Relaxed structures from a DFT study of BCl3 adsorbed on diamond(111), with one H on each top C atom

They can include metastable forms and reference structures, such as a clean host or a free molecule. Learned potentials proposed many of the starting structures, and made any amorphous part.

A slab (BC96Cl3H32), relaxed in r2SCAN+rVV10 with the first 48 atoms held:
132
Lattice="10.0616 0 0 -5.0308 8.7136 0 0 0 28" pbc="T T F"
H 1.258 0.726 5
H 3.773 0.726 5
H 6.288 0.726 5
H 8.804 0.726 5
H 0 2.905 5
H 2.515 2.905 5
H 5.031 2.905 5
H 7.546 2.905 5
H -1.258 5.083 5
H 1.258 5.083 5
H 3.773 5.083 5
H 6.288 5.083 5
H -2.515 7.261 5
H 0 7.261 5
H 2.515 7.261 5
H 5.031 7.261 5
C 1.258 0.726 6.101
C 3.773 0.726 6.101
C 6.288 0.726 6.101
C 8.804 0.726 6.101
C 0 2.905 6.101
C 2.515 2.905 6.101
C 5.031 2.905 6.101
C 7.546 2.905 6.101
C -1.258 5.083 6.101
C 1.258 5.083 6.101
C 3.773 5.083 6.101
C 6.288 5.083 6.101
C -2.515 7.261 6.101
C 0 7.261 6.101
C 2.515 7.261 6.101
C 5.031 7.261 6.101
C 0 0 6.615
C 2.515 0 6.615
C 5.031 0 6.615
C 7.546 0 6.615
C -1.258 2.178 6.615
C 1.258 2.178 6.615
C 3.773 2.178 6.615
C 6.288 2.178 6.615
C -2.515 4.357 6.615
C 0 4.357 6.615
C 2.515 4.357 6.615
C 5.031 4.357 6.615
C -3.773 6.535 6.615
C -1.258 6.535 6.615
C 1.258 6.535 6.615
C 3.773 6.535 6.615
C 0 0 8.155
C 2.515 0 8.155
C 5.031 0 8.155
C 7.546 0 8.155
C -1.258 2.178 8.155
C 1.258 2.178 8.155
C 3.773 2.178 8.155
C 6.288 2.178 8.155
C -2.515 4.357 8.156
C 0 4.357 8.155
C 2.515 4.357 8.155
C 5.031 4.357 8.155
C -3.773 6.535 8.155
C -1.258 6.535 8.155
C 1.258 6.535 8.155
C 3.773 6.535 8.155
C 0 1.452 8.668
C 2.515 1.452 8.668
C 5.031 1.452 8.668
C 7.546 1.452 8.668
C -1.258 3.631 8.668
C 1.257 3.631 8.668
C 3.773 3.631 8.667
C 6.288 3.631 8.668
C -2.515 5.809 8.668
C 0 5.809 8.668
C 2.515 5.809 8.668
C 5.031 5.809 8.668
C -3.773 7.987 8.668
C -1.258 7.987 8.668
C 1.258 7.987 8.668
C 3.773 7.987 8.668
C 0 1.452 10.215
C 2.515 1.452 10.215
C 5.031 1.452 10.215
C 7.546 1.452 10.216
C -1.258 3.631 10.216
C 1.258 3.631 10.215
C 3.773 3.631 10.215
C 6.288 3.631 10.216
C -2.515 5.809 10.215
C 0 5.809 10.215
C 2.515 5.809 10.216
C 5.031 5.809 10.215
C -3.773 7.987 10.215
C -1.258 7.987 10.215
C 1.258 7.987 10.215
C 3.773 7.987 10.215
C 1.257 0.726 10.701
C 3.773 0.726 10.701
C 6.288 0.726 10.703
C 8.804 0.726 10.703
C 0 2.904 10.703
C 2.515 2.905 10.701
C 5.03 2.904 10.703
C 7.546 2.905 10.703
C -1.258 5.083 10.703
C 1.258 5.083 10.702
C 3.773 5.083 10.702
C 6.288 5.083 10.703
C -2.515 7.261 10.701
C 0 7.261 10.702
C 2.515 7.261 10.702
C 5.03 7.261 10.701
H 1.254 0.728 11.805
H 3.776 0.729 11.805
H 6.287 0.726 11.807
H 8.806 0.726 11.807
H 0.001 2.903 11.807
H 2.516 2.906 11.804
H 5.029 2.904 11.807
H 7.546 2.905 11.807
H -1.258 5.085 11.807
H 1.257 5.082 11.807
H 3.774 5.082 11.807
H 6.289 5.085 11.807
H -2.515 7.257 11.806
H 0.001 7.261 11.805
H 2.515 7.262 11.807
H 5.029 7.261 11.805
B 2.499 0.049 14.579
Cl 2.392 1.786 14.581
Cl -3.982 7.803 14.58
Cl -0.975 7.986 14.581

A slab (BC96Cl3H32), relaxed in r2SCAN+rVV10 with the first 48 atoms held:
132
Lattice="10.0616 0 0 -5.0308 8.7136 0 0 0 28" pbc="T T F"
H 1.258 0.726 5
H 3.773 0.726 5
H 6.288 0.726 5
H 8.804 0.726 5
H 0 2.905 5
H 2.515 2.905 5
H 5.031 2.905 5
H 7.546 2.905 5
H -1.258 5.083 5
H 1.258 5.083 5
H 3.773 5.083 5
H 6.288 5.083 5
H -2.515 7.261 5
H 0 7.261 5
H 2.515 7.261 5
H 5.031 7.261 5
C 1.258 0.726 6.101
C 3.773 0.726 6.101
C 6.288 0.726 6.101
C 8.804 0.726 6.101
C 0 2.905 6.101
C 2.515 2.905 6.101
C 5.031 2.905 6.101
C 7.546 2.905 6.101
C -1.258 5.083 6.101
C 1.258 5.083 6.101
C 3.773 5.083 6.101
C 6.288 5.083 6.101
C -2.515 7.261 6.101
C 0 7.261 6.101
C 2.515 7.261 6.101
C 5.031 7.261 6.101
C 0 0 6.615
C 2.515 0 6.615
C 5.031 0 6.615
C 7.546 0 6.615
C -1.258 2.178 6.615
C 1.258 2.178 6.615
C 3.773 2.178 6.615
C 6.288 2.178 6.615
C -2.515 4.357 6.615
C 0 4.357 6.615
C 2.515 4.357 6.615
C 5.031 4.357 6.615
C -3.773 6.535 6.615
C -1.258 6.535 6.615
C 1.258 6.535 6.615
C 3.773 6.535 6.615
C 0 0 8.155
C 2.515 0 8.155
C 5.031 0 8.155
C 7.546 0 8.155
C -1.258 2.178 8.155
C 1.258 2.178 8.155
C 3.773 2.178 8.155
C 6.288 2.178 8.155
C -2.515 4.357 8.155
C 0 4.357 8.155
C 2.515 4.357 8.155
C 5.031 4.357 8.155
C -3.773 6.535 8.155
C -1.258 6.535 8.155
C 1.258 6.535 8.155
C 3.773 6.535 8.155
C 0 1.452 8.668
C 2.515 1.452 8.668
C 5.031 1.452 8.668
C 7.546 1.452 8.668
C -1.258 3.631 8.668
C 1.258 3.631 8.668
C 3.773 3.631 8.667
C 6.289 3.631 8.668
C -2.516 5.809 8.668
C 0 5.809 8.668
C 2.515 5.809 8.668
C 5.031 5.809 8.668
C -3.773 7.987 8.668
C -1.258 7.987 8.668
C 1.258 7.987 8.668
C 3.773 7.987 8.668
C 0 1.452 10.215
C 2.515 1.452 10.215
C 5.031 1.452 10.215
C 7.546 1.452 10.215
C -1.258 3.631 10.216
C 1.257 3.631 10.215
C 3.773 3.631 10.214
C 6.289 3.631 10.215
C -2.516 5.809 10.216
C 0 5.809 10.216
C 2.515 5.809 10.215
C 5.031 5.809 10.215
C -3.773 7.987 10.215
C -1.258 7.987 10.215
C 1.258 7.987 10.215
C 3.773 7.987 10.215
C 1.257 0.726 10.701
C 3.773 0.726 10.701
C 6.289 0.726 10.701
C 8.804 0.726 10.702
C 0 2.904 10.703
C 2.515 2.905 10.701
C 5.031 2.905 10.701
C 7.546 2.904 10.703
C -1.258 5.083 10.703
C 1.258 5.083 10.703
C 3.773 5.083 10.701
C 6.288 5.083 10.703
C -2.516 7.261 10.703
C 0 7.261 10.703
C 2.515 7.261 10.702
C 5.031 7.261 10.702
H 1.257 0.725 11.805
H 3.772 0.722 11.805
H 6.29 0.726 11.805
H 8.804 0.727 11.807
H 0.002 2.904 11.807
H 2.512 2.907 11.805
H 5.034 2.907 11.805
H 7.545 2.904 11.807
H -1.258 5.083 11.807
H 1.259 5.082 11.807
H 3.773 5.084 11.805
H 6.287 5.082 11.807
H -2.515 7.263 11.807
H 0 7.263 11.807
H 2.515 7.261 11.807
H 5.031 7.261 11.807
Cl 5.206 1.236 14.583
Cl 2.195 1.382 14.583
B 3.743 2.178 14.581
Cl 3.828 3.916 14.582

A slab (BC96Cl3H32), relaxed in r2SCAN+rVV10 with the first 48 atoms held:
132
Lattice="10.0616 0 0 -5.0308 8.7136 0 0 0 28" pbc="T T F"
H 1.258 0.726 5
H 3.773 0.726 5
H 6.288 0.726 5
H 8.804 0.726 5
H 0 2.905 5
H 2.515 2.905 5
H 5.031 2.905 5
H 7.546 2.905 5
H -1.258 5.083 5
H 1.258 5.083 5
H 3.773 5.083 5
H 6.288 5.083 5
H -2.515 7.261 5
H 0 7.261 5
H 2.515 7.261 5
H 5.031 7.261 5
C 1.258 0.726 6.101
C 3.773 0.726 6.101
C 6.288 0.726 6.101
C 8.804 0.726 6.101
C 0 2.905 6.101
C 2.515 2.905 6.101
C 5.031 2.905 6.101
C 7.546 2.905 6.101
C -1.258 5.083 6.101
C 1.258 5.083 6.101
C 3.773 5.083 6.101
C 6.288 5.083 6.101
C -2.515 7.261 6.101
C 0 7.261 6.101
C 2.515 7.261 6.101
C 5.031 7.261 6.101
C 0 0 6.615
C 2.515 0 6.615
C 5.031 0 6.615
C 7.546 0 6.615
C -1.258 2.178 6.615
C 1.258 2.178 6.615
C 3.773 2.178 6.615
C 6.288 2.178 6.615
C -2.515 4.357 6.615
C 0 4.357 6.615
C 2.515 4.357 6.615
C 5.031 4.357 6.615
C -3.773 6.535 6.615
C -1.258 6.535 6.615
C 1.258 6.535 6.615
C 3.773 6.535 6.615
C 0 0 8.155
C 2.515 0 8.155
C 5.031 0 8.155
C 7.546 0 8.155
C -1.258 2.178 8.155
C 1.258 2.178 8.155
C 3.773 2.178 8.155
C 6.288 2.178 8.155
C -2.515 4.357 8.155
C 0 4.357 8.156
C 2.515 4.357 8.155
C 5.031 4.357 8.155
C -3.773 6.535 8.155
C -1.258 6.535 8.155
C 1.258 6.535 8.155
C 3.773 6.535 8.155
C 0 1.452 8.668
C 2.515 1.452 8.668
C 5.031 1.452 8.668
C 7.546 1.452 8.668
C -1.258 3.631 8.668
C 1.258 3.631 8.668
C 3.773 3.631 8.668
C 6.288 3.631 8.668
C -2.515 5.809 8.668
C 0 5.809 8.668
C 2.515 5.809 8.668
C 5.031 5.809 8.668
C -3.773 7.987 8.668
C -1.258 7.987 8.668
C 1.258 7.987 8.668
C 3.773 7.987 8.668
C 0 1.452 10.214
C 2.515 1.452 10.215
C 5.031 1.452 10.216
C 7.546 1.452 10.215
C -1.258 3.631 10.216
C 1.258 3.631 10.216
C 3.773 3.631 10.215
C 6.289 3.631 10.215
C -2.515 5.809 10.214
C 0 5.809 10.216
C 2.515 5.809 10.214
C 5.031 5.808 10.215
C -3.773 7.988 10.215
C -1.258 7.987 10.215
C 1.258 7.987 10.215
C 3.772 7.988 10.215
C 1.257 0.726 10.702
C 3.773 0.726 10.703
C 6.289 0.726 10.703
C 8.804 0.727 10.702
C 0 2.904 10.703
C 2.515 2.905 10.703
C 5.031 2.905 10.703
C 7.546 2.904 10.703
C -1.258 5.083 10.703
C 1.258 5.083 10.703
C 3.773 5.083 10.702
C 6.289 5.083 10.702
C -2.515 7.261 10.702
C 0 7.261 10.703
C 2.515 7.261 10.702
C 5.031 7.261 10.699
H 1.256 0.728 11.806
H 3.772 0.725 11.808
H 6.29 0.725 11.807
H 8.805 0.728 11.806
H 0 2.903 11.807
H 2.515 2.905 11.807
H 5.031 2.906 11.807
H 7.546 2.905 11.807
H -1.259 5.084 11.807
H 1.259 5.083 11.807
H 3.771 5.083 11.806
H 6.291 5.083 11.805
H -2.515 7.259 11.805
H 0 7.261 11.807
H 2.514 7.259 11.806
H 5.031 7.261 11.804
Cl 5.039 5.499 14.59
B 5.055 7.239 14.587
Cl -3.492 8.096 14.596
Cl 3.555 8.123 14.589

A slab (BC96Cl3H32), relaxed in r2SCAN+rVV10 with the first 48 atoms held:
132
Lattice="10.0616 0 0 -5.0308 8.7136 0 0 0 28" pbc="T T F"
H 1.258 0.726 5
H 3.773 0.726 5
H 6.288 0.726 5
H 8.804 0.726 5
H 0 2.905 5
H 2.515 2.905 5
H 5.031 2.905 5
H 7.546 2.905 5
H -1.258 5.083 5
H 1.258 5.083 5
H 3.773 5.083 5
H 6.288 5.083 5
H -2.515 7.261 5
H 0 7.261 5
H 2.515 7.261 5
H 5.031 7.261 5
C 1.258 0.726 6.101
C 3.773 0.726 6.101
C 6.288 0.726 6.101
C 8.804 0.726 6.101
C 0 2.905 6.101
C 2.515 2.905 6.101
C 5.031 2.905 6.101
C 7.546 2.905 6.101
C -1.258 5.083 6.101
C 1.258 5.083 6.101
C 3.773 5.083 6.101
C 6.288 5.083 6.101
C -2.515 7.261 6.101
C 0 7.261 6.101
C 2.515 7.261 6.101
C 5.031 7.261 6.101
C 0 0 6.615
C 2.515 0 6.615
C 5.031 0 6.615
C 7.546 0 6.615
C -1.258 2.178 6.615
C 1.258 2.178 6.615
C 3.773 2.178 6.615
C 6.288 2.178 6.615
C -2.515 4.357 6.615
C 0 4.357 6.615
C 2.515 4.357 6.615
C 5.031 4.357 6.615
C -3.773 6.535 6.615
C -1.258 6.535 6.615
C 1.258 6.535 6.615
C 3.773 6.535 6.615
C 0 0 8.155
C 2.515 0 8.155
C 5.031 0 8.156
C 7.546 0 8.156
C -1.258 2.178 8.155
C 1.258 2.178 8.155
C 3.773 2.178 8.155
C 6.288 2.178 8.156
C -2.515 4.357 8.155
C 0 4.357 8.155
C 2.515 4.357 8.155
C 5.031 4.357 8.155
C -3.773 6.535 8.155
C -1.258 6.535 8.155
C 1.258 6.535 8.155
C 3.773 6.535 8.155
C 0 1.452 8.668
C 2.516 1.452 8.668
C 5.031 1.452 8.668
C 7.546 1.452 8.668
C -1.258 3.63 8.668
C 1.258 3.631 8.668
C 3.773 3.63 8.668
C 6.288 3.631 8.668
C -2.515 5.809 8.668
C 0 5.809 8.668
C 2.515 5.809 8.668
C 5.031 5.809 8.668
C -3.773 7.987 8.668
C -1.258 7.987 8.668
C 1.258 7.987 8.668
C 3.773 7.987 8.668
C 0 1.452 10.215
C 2.515 1.452 10.215
C 5.031 1.452 10.216
C 7.546 1.452 10.216
C -1.258 3.631 10.215
C 1.258 3.631 10.216
C 3.773 3.631 10.215
C 6.288 3.63 10.215
C -2.515 5.809 10.215
C 0 5.809 10.215
C 2.515 5.809 10.215
C 5.03 5.809 10.215
C -3.773 7.988 10.215
C -1.258 7.987 10.215
C 1.258 7.987 10.216
C 3.773 7.987 10.215
C 1.258 0.727 10.702
C 3.773 0.726 10.703
C 6.288 0.726 10.703
C 8.804 0.726 10.703
C 0 2.904 10.702
C 2.515 2.904 10.702
C 5.031 2.905 10.703
C 7.546 2.905 10.703
C -1.257 5.083 10.701
C 1.258 5.083 10.702
C 3.773 5.083 10.701
C 6.289 5.083 10.701
C -2.515 7.261 10.701
C 0 7.261 10.703
C 2.516 7.261 10.703
C 5.031 7.261 10.701
H 1.258 0.727 11.805
H 3.772 0.725 11.807
H 6.288 0.726 11.808
H 8.805 0.725 11.807
H -0.001 2.904 11.807
H 2.516 2.904 11.807
H 5.031 2.906 11.807
H 7.546 2.906 11.807
H -1.257 5.082 11.805
H 1.258 5.083 11.807
H 3.772 5.082 11.805
H 6.289 5.078 11.805
H -2.512 7.263 11.805
H -0.002 7.261 11.807
H 2.517 7.261 11.807
H 5.027 7.263 11.805
Cl 4.793 5.625 14.582
Cl -2.255 5.664 14.581
B 6.288 6.514 14.58
Cl -3.796 8.254 14.582
